First-principles data

Q: What does HSE06 on r2SCAN geometries give for a Ga atom (bonded to 5 O; 3.91 Å from the defect) at an O vacancy (charge +2; the missing O was bonded to 3 In and 1 Ga; nearest metals In at 2.3 Å, In at 2.3 Å, Ga at 2.5 Å, In at 2.9 Å and Ga at 3.6 Å) in amorphous indium gallium oxide with an atomic In:Ga ratio of 1:2 (remark: such values missed their lab check; a learned potential made the glass; includes a lasting rearrangement of the glass)?
A: The gallium-71 quadrupolar coupling C_Q is -22.2 MHz.

Task: estimate the HSE06 on r2SCAN geometries result for a Ga atom (neighbours O at 1.87, 1.87 and 1.95 Å; H at 1.56 Å; nearest metal Ga at 3.03 Å; 1.56 Å from the defect) at an O vacancy holding one H (charge +1; as H on metal; the missing O was bonded to 2 Ga and 1 Zn; nearest metals Ga at 1.8 Å, Ga at 2.2 Å, Zn at 2.4 Å, Ga at 2.9 Å and Ga at 3.1 Å) in amorphous Ga-Zn oxide (Ga:Zn = 5:1) (remark: such values missed their lab check; a learned potential made the glass).
Answer: gallium-71 quadrupolar coupling C_Q -23.3 MHz and η<sub>Q</sub> 0.63

Q: What does HSE06 on r2SCAN geometries give for a Ga atom (bonded to 4 O; 3.00 Å from the defect) at an O vacancy holding one H (charge -1; as H on metal; the missing O was bonded to 3 Ga; nearest metals Ga at 1.9 Å, Ga at 1.9 Å, Ga at 2.0 Å, Ga at 2.6 Å and Ga at 3.2 Å) in amorphous Ga<sub>2</sub>O<sub>3</sub> (remark: such values missed their lab check; a learned potential made the glass; metals trap two of the electrons)?
A: The gallium-71 quadrupolar coupling C_Q is 19.3 MHz.

Task: estimate the r2SCAN meta-GGA result for a Ga atom (bonded to 4 O at 1.80 to 1.90 Å) (the higher in coupling of 2 such) in amorphous indium gallium oxide with an atomic In:Ga ratio of 2:1 (no defects, quench #4) (remark: such values missed their lab check; a learned potential made the glass).
Answer: gallium-71 quadrupolar coupling C_Q 22.8 MHz and η<sub>Q</sub> 0.87

Task: estimate the HSE06 on r2SCAN geometries result for a Ga atom (bonded to 5 O; 2.81 Å from the defect) at an O vacancy (charge +2; the missing O was bonded to 1 In and 2 Ga; nearest metals Ga at 2.6 Å, In at 2.6 Å, Ga at 2.8 Å, Ga at 3.0 Å and Ga at 3.2 Å) in non-crystalline In–Ga–Zn oxide with [In]:[Ga]:[Zn] = 1:4:1 (remark: such values missed their lab check; a learned potential made the glass).
Answer: gallium-71 quadrupolar coupling C_Q -17.4 MHz

Task: estimate the r2SCAN meta-GGA result for a Ga atom (neighbours O at 1.82, 1.83 and 1.86 Å; H at 1.60 Å; nearest metal Ga at 3.13 Å; 1.6 Å from the defect) at an O vacancy with one H 2.1 Å away (charge -1; as H on metal; the missing O was bonded to 3 Ga; the metals nearest to the vacant site are Ga at 1.7 Å, In at 1.7 Å, Ga at 2.7 Å, Ga at 3.3 Å and Ga at 3.4 Å) in amorphous indium gallium oxide with an atomic In:Ga ratio of 1:1 (remark: such values missed their lab check; a learned potential made the glass; metals trap two of the electrons, and in HSE06 such forms are almost never as stable as charge +1; includes a lasting rearrangement of the glass).
Answer: gallium-71 quadrupolar coupling C_Q -11.5 MHz and η<sub>Q</sub> 0.62

Q: What does LAK on r2SCAN geometries give for a Ga atom (bonded to 5 O; 3.66 Å from the defect) at an O vacancy (charge 0; the missing O was bonded to 2 In, 1 Ga and 1 Zn; nearest metals Zn at 1.7 Å, In at 2.1 Å, In at 2.1 Å, Ga at 2.5 Å and In at 3.3 Å) in non-crystalline In–Ga–Zn oxide with [In]:[Ga]:[Zn] = 1:2:1 (remark: such values missed their lab check; a learned potential made the glass; the sign means little, as η is near 1)?
A: The gallium-71 quadrupolar coupling C_Q is 13.5 MHz.

Q: What does HSE06 on r2SCAN geometries give for a Ga atom (neighbours O at 1.85, 1.87, 1.90, 2.00 and 2.03 Å; nearest metal Ga at 2.92 Å; 2.24 Å from the defect) at an O vacancy (charge +2; the missing O was bonded to 3 In and 1 Ga; nearest metals In at 2.2 Å, Ga at 2.2 Å, In at 2.3 Å, In at 2.5 Å and In at 3.3 Å) in amorphous indium gallium oxide with an atomic In:Ga ratio of 3:1 (remark: such values missed their lab check; a learned potential made the glass; the structure isn't a minimum in HSE06)?
A: The gallium-71 quadrupolar coupling C_Q is -17.2 MHz and the η<sub>Q</sub> is 0.49.

Q: What does HSE06 on r2SCAN geometries give for a Ga atom (bonded to 5 O at 1.86 to 2.04 Å) in amorphous gallium zinc oxide with an atomic Ga:Zn ratio of 1:1 (no defects, quench #7) (remark: such values missed their lab check; a learned potential made the glass)?
A: The gallium-71 quadrupolar coupling C_Q is -12.1 MHz.

Q: What does r2SCAN meta-GGA give for a Ga atom (bonded to 5 O at 1.88 to 2.01 Å) in amorphous gallium zinc oxide with an atomic Ga:Zn ratio of 2:1 (no defects, quench #4) (remark: such values missed their lab check; a learned potential made the glass)?
A: The gallium-71 quadrupolar coupling C_Q is 15.0 MHz and the η<sub>Q</sub> is 0.76.

Task: estimate the LAK on r2SCAN geometries result for a Ga atom (bonded to 4 O; 2.80 Å from the defect) at an O vacancy (charge 0; the missing O was bonded to 3 In and 1 Ga; nearest metals In at 1.7 Å, In at 2.3 Å, Ga at 2.5 Å, Ga at 2.8 Å and In at 2.8 Å) in non-crystalline In–Ga–Zn oxide with [In]:[Ga]:[Zn] = 2:3:1 (remark: such values missed their lab check; a learned potential made the glass; the sign means little, as η is near 1).
Answer: gallium-71 quadrupolar coupling C_Q 20.3 MHz

Task: estimate the r2SCAN meta-GGA result for a Ga atom (with a share of the trapped electrons; neighbours O at 1.91, 1.99 and 2.03 Å; H at 1.72 Å; nearest metal In at 2.75 Å; 1.72 Å from the defect) at an O vacancy holding one H (charge -1; as H on metal; the missing O was bonded to 1 In and 2 Ga; nearest metals In at 1.9 Å, Ga at 2.0 Å, Ga at 2.8 Å, Ga at 3.5 Å and Ga at 3.6 Å) in amorphous In-Ga oxide (In:Ga = 1:5) (remark: such values missed their lab check; a learned potential made the glass; it may ionize in a larger cell; metals trap two of the electrons, and in HSE06 such forms are almost never as stable as charge +1).
Answer: gallium-71 quadrupolar coupling C_Q 15.0 MHz and η<sub>Q</sub> 0.64

Task: estimate the r2SCAN meta-GGA result for a Ga atom (bonded to 4 O; 2.99 Å from the defect) at an O vacancy holding one H (charge +1; as H on metal; the missing O was bonded to 2 In, 1 Ga and 1 Zn; nearest metals Ga at 1.7 Å, In at 2.2 Å, In at 2.3 Å, Zn at 2.7 Å and Ga at 3.2 Å) in non-crystalline In–Ga–Zn oxide with [In]:[Ga]:[Zn] = 3:1:1 (remark: such values missed their lab check; a learned potential made the glass; includes a lasting rearrangement of the glass; the sign means little, as η is near 1).
Answer: gallium-71 quadrupolar coupling C_Q 14.6 MHz and η<sub>Q</sub> 0.99

Q: What does LAK on r2SCAN geometries give for a Ga atom (bonded to 4 O; 3.04 Å from the defect) at an O vacancy holding one H (charge -1; as H on metal; the missing O was bonded to 1 Ga and 2 Zn; nearest metals Zn at 1.5 Å, Ga at 1.6 Å, Zn at 1.9 Å, Ga at 3.2 Å and Zn at 3.2 Å) in amorphous gallium zinc oxide with an atomic Ga:Zn ratio of 1:2 (remark: such values missed their lab check; a learned potential made the glass; metals trap two of the electrons, and in HSE06 such forms are almost never as stable as charge +1)?
A: The gallium-71 quadrupolar coupling C_Q is 11.5 MHz.

Q: What does LAK on r2SCAN geometries give for a Ga atom (bonded to 5 O; to 4 O without the defect; 3.98 Å from the defect) at an O vacancy with one H 3.5 Å away (charge -1; as H on metal; the missing O was bonded to 1 In and 3 Zn; the metals nearest to the vacant site are In at 1.6 Å, In at 1.8 Å, Zn at 2.0 Å, Zn at 3.6 Å and In at 3.9 Å) in amorphous InGaZnO4 (cooled at 270 K/ps) (remark: such values missed their lab check; a learned potential made the glass; metals trap two of the electrons, and in HSE06 such forms are almost never as stable as charge +1; includes a lasting rearrangement of the glass; the sign means little, as η is near 1)?
A: The gallium-71 quadrupolar coupling C_Q is 19.9 MHz.

Task: estimate the HSE06 on r2SCAN geometries result for a Ga atom (bonded to 4 O; 3.86 Å from the defect) at interstitial H (charge -1; as a hydroxyl; nearest metals Ga at 2.3 Å, Zn at 2.3 Å, Zn at 2.6 Å, Zn at 2.7 Å and Zn at 2.8 Å) in non-crystalline In–Ga–Zn oxide with [In]:[Ga]:[Zn] = 1:3:6 (remark: such values missed their lab check; a learned potential made the glass; metals trap two of the electrons, and in HSE06 such forms are almost never as stable as charge +1).
Answer: gallium-71 quadrupolar coupling C_Q 23.1 MHz